Computed values

Within harmonic transition-state theory on rev-vdW-DF2, the dissociation step *RuCl(CO)3 → *RuCl(CO)2 + *CO on the (0001) facet of Ru (remark: this method missed its lab check on barriers; a ligand is bound by another atom than usual; an earlier saddle may be higher) is found to have a log10 of the forward rate constant in s⁻¹ at 200 °C of 7.8, a log10 of the forward rate constant in s⁻¹ at 300 °C of 9.0 and a log10 of the forward rate constant in s⁻¹ at 400 °C of 9.8.
Within harmonic transition-state theory on optB88-vdW//rev-vdW-DF2, the dissociation step *Rh(CH2CHCH2)(CO)2 → *Rh(CO)2 + *CH2CHCH2 on the (100) facet of Rh (remark: the same calculation in rev-vdW-DF2 missed its lab check on barriers; it probably has a faster way to split) is found to have a log10 of the forward rate constant in s⁻¹ at 200 °C of 12.4, a log10 of the forward rate constant in s⁻¹ at 300 °C of 12.6, a log10 of the forward rate constant in s⁻¹ at 400 °C of 12.8, a log10(k_rev/s⁻¹) at 300 °C, per site at unit coverages of 8.0 and a base-10 logarithm of the reactive sticking coefficient at 300 °C of 0.0.